Simulation summary

[r2SCAN] monoclinic Ag5Cr (C2/m): calculated density = 9.524 g/cm3, average nearest-neighbor distance ⟨dNN⟩ = 2.875 Å, a-axis lattice constant = 5.036 Å, b-axis length = 8.641 Å, c-axis lattice parameter = 5.030 Å, angle between the a and c axes of the conventional cell = 109.6 degrees